Simulation summary

Within PET-OMat-S (machine-learned potential), HfPt5Pb2 in I4/mmm is found to have an average volume per atom of 18.6 A^3/atom.
Within DFT (LDA), Bi5Se8 in F-43m is found to have an average volume per atom of 32.0 A^3/atom.